A15 Ti3Au | HSE06 | density of states within about 0.4 eV of the Fermi level 0.648 states/eV per atom
MgY2ScC [P4/mmm], neutral Mg vacancy, 40-atom cell | r2SCAN | density of states within about 0.4 eV of the Fermi level 0.744 states/eV per atom
tetragonal V2Pt9Au [P4/mmm, tetragonal] | PBEsol | density of states within about 0.4 eV of the Fermi level 0.996 states/eV per atom | spin polarisation near the Fermi level 23.89 % | largest spin moment on one atom 0.527 μB
hexagonal Si3C [P-6m2, hexagonal], C-site N, 1-in-8 replacement | PBEsol (remark: doubtful) | density of states within about 0.4 eV of the Fermi level 0.206 states/eV per atom
CsCl-type RhIn [Pm-3m, cubic], Rh-site Ti, 1-in-16 replacement | HSE06 | density of states within about 0.4 eV of the Fermi level 0.300 states/eV per atom | spin polarisation near the Fermi level 16.74 % | net spin moment of the cell 3.065 μB | largest spin moment on one atom 1.675 μB
trigonal HfZrTaS6 [P312, trigonal], neutral O at an interstitial site, cell size N_atoms = 27 | HSE06+D3(BJ) | density of states within about 0.4 eV of the Fermi level 0.262 states/eV per atom
tetragonal Cd2SnSiAs4 [I-42m, tetragonal], neutral Cu at an interstitial site, cell size N_atoms = 32 | r2SCAN | density of states within about 0.4 eV of the Fermi level 0.131 states/eV per atom
triclinic Pt5Se8Te2 [P-1, triclinic], Se-site S (site 1 of 4), 1-in-16 replacement | BEEF-vdW | density of states within about 0.4 eV of the Fermi level 0.215 states/eV per atom
tetragonal V5GaB2 [I4/mcm, tetragonal], neutral vacant vanadium site (14-fold site), cell size N_atoms = 32 | SCAN+rVV10 | density of states within about 0.4 eV of the Fermi level 0.534 states/eV per atom
Ag2Cu7 [P-31m], neutral Ag vacancy, 27-atom cell | r2SCAN | density of states within about 0.4 eV of the Fermi level 0.280 states/eV per atom
trigonal NbS [P3m1, trigonal], Nb-site Na, 1-in-18 replacement | LDA | density of states within about 0.4 eV of the Fermi level 0.575 states/eV per atom
cubic Zr4O [Pm-3m, cubic] | PBEsol | density of states within about 0.4 eV of the Fermi level 0.833 states/eV per atom
orthorhombic Pt2Pd5Al [Pbam, orthorhombic], neutral vacant Pd site (site 3 of 3), cell size N_atoms = 32 | r2SCAN | density of states within about 0.4 eV of the Fermi level 0.976 states/eV per atom
orthorhombic Ca5Zn3 [Fmmm, orthorhombic], Zn-site Cu (8-fold site), 1-in-12 replacement | HSE06 | density of states within about 0.4 eV of the Fermi level 0.651 states/eV per atom
tetragonal GaGe2Sb [I-42d, tetragonal] | r²SCAN+SOC | density of states within about 0.4 eV of the Fermi level 0.045 states/eV per atom
Pd3In2As [Cmc21] | BEEF-vdW | density of states within about 0.4 eV of the Fermi level 0.441 states/eV per atom
orthorhombic Ag13In3 [Amm2, orthorhombic] | HISS (remark: doubtful) | density of states within about 0.4 eV of the Fermi level 0.220 states/eV per atom
Ba3Mg2In7 [C2/m], neutral In vacancy (7-fold site), 36-atom cell | r²SCAN+SOC | density of states within about 0.4 eV of the Fermi level 0.440 states/eV per atom
tetragonal Y2PtNiC [P4/mmm, tetragonal], Ni-site Au, 1-in-6 replacement | PBEsol | density of states within about 0.4 eV of the Fermi level 0.501 states/eV per atom
cubic Ta2CrRu [Fm-3m, cubic] | LDA (VWN) | density of states within about 0.4 eV of the Fermi level 0.453 states/eV per atom
tetragonal ScRu2Ge2 [I4/mmm, tetragonal], Ge-site Ga, Ga doping level: 10% | HSE06 | density of states within about 0.4 eV of the Fermi level 0.345 states/eV per atom
W3RhB3 [Cmcm], neutral B interstitial, 42-atom cell | r²SCAN+SOC | density of states within about 0.4 eV of the Fermi level 0.361 states/eV per atom
orthorhombic AgMnSnSe4 [Imma, orthorhombic], neutral native Sn interstitial, cell size N_atoms = 28 | PBEsol | density of states within about 0.4 eV of the Fermi level 0.343 states/eV per atom | spin polarisation near the Fermi level 6.62 % | net spin moment of the cell 13.4 μB | largest spin moment on one atom 3.585 μB
orthorhombic In4GaAlSb6 [Pmm2, orthorhombic], In-site Mg (site 2 of 4), 1-in-8 replacement | r²SCAN+rVV10 (remark: doubtful) | density of states within about 0.4 eV of the Fermi level 0.375 states/eV per atom
rhombohedral K8Na3Tl13 [R-3m, rhombohedral], K-site Sr (12-fold site), 1-in-8 replacement | optB88-vdW | density of states within about 0.4 eV of the Fermi level 0.336 states/eV per atom
monoclinic Cu3Si [C2/m, monoclinic], Si-site Zn, 1-in-8 replacement | PBEsol | density of states within about 0.4 eV of the Fermi level 0.295 states/eV per atom
IrCo2Ni [P4/mmm], Mn substituting for Co, 6.25% Mn | PBEsol | density of states within about 0.4 eV of the Fermi level 1.362 states/eV per atom | spin polarisation near the Fermi level -12.97 % | net spin moment of the cell 31.81 μB | largest spin moment on one atom 2.049 μB
Pd2As [Cc], neutral Pd vacancy (next to 4 As and 8 Pd), 36-atom cell | SOGGA | density of states within about 0.4 eV of the Fermi level 0.397 states/eV per atom
trigonal HfTaS2Te2 [P3m1, trigonal] | rev-vdW-DF2 | density of states within about 0.4 eV of the Fermi level 0.446 states/eV per atom
monoclinic V2WSi3Ge3 [C2, monoclinic] | vdW-DF3-opt1 | density of states within about 0.4 eV of the Fermi level 0.438 states/eV per atom
CoNiCu2 [P3m1], Pd substituting for Co, 11.1% Pd | PBEsol | density of states within about 0.4 eV of the Fermi level 0.860 states/eV per atom | spin polarisation near the Fermi level -56.21 % | net spin moment of the cell 18.8 μB | largest spin moment on one atom 1.698 μB
hexagonal Co5Ge3 [P6_3/mcm, hexagonal] | PBEsol | density of states within about 0.4 eV of the Fermi level 0.980 states/eV per atom | spin polarisation near the Fermi level -33.23 % | shear modulus (Hill average) 49.82 GPa | Young's modulus (Hill average) 135.2 GPa | elastic constant C11 254.1 GPa | elastic constant C12 147.9 GPa